Simulation summary

zinc blende GaAs, Cl(As), charge +1, spin 1/2, about C3v symmetry, nucleus: As with 4 Ga at 2.45 to 2.46 Å, 8.39 Å from the atom with the most spin, mean of 6 alike by r2SCAN on HSE06 geometries (remark: this charge is never the stable one; the isotropic part lacks core polarization; in a test radical the isotropic part was over 25% off the all-electron value) → A_iso(⁷⁵As) 7.35 MHz, ⁷⁵As dipolar hyperfine coupling A_dip (A∥ = A_iso + 2A_dip) 0.26 MHz